At the PBEsol + Boltzmann transport with a constant mean free path level, Li2PdIn (space group F-43m) (r2SCAN structure) (remark: not checked against measurements) shows a [ρ(B) − ρ(0)]/ρ(0) (orbital, B ⊥ J, mean of three axes, Bλ = 100 T nm) of 0.41 %, a [ρ(B) − ρ(0)]/ρ(0) (orbital, B ⊥ J, mean of three axes, Bλ = 1000 T nm) of 18 %, a longitudinal orbital MR (three-axis average, field × mean free path = 100 T nm) of 0.17 % and a longitudinal orbital MR (three-axis average, field × mean free path = 1000 T nm) of 6.2 %.
At the ωB97M-V//ωB97X-D3(BJ) level, gaseous AsBr (name: arsenic monobromide) (remark: not checked against measurements) shows a vertical ionization potential of 8.82 eV, an adiabatic ionisation potential (AIP) of 8.70 eV, an EA (vertical) of 1.27 eV, an adiabatic EA of 1.40 eV and a vertical electron detachment energy of the anion of 1.50 eV.